* Sr8Se5S2 (No. 139): r²SCANh mass that the first step gives off as Se 34.0 %
* MgAl2Se4 (No. 227): r²SCAN mass that the first step gives off as Se 60.1 %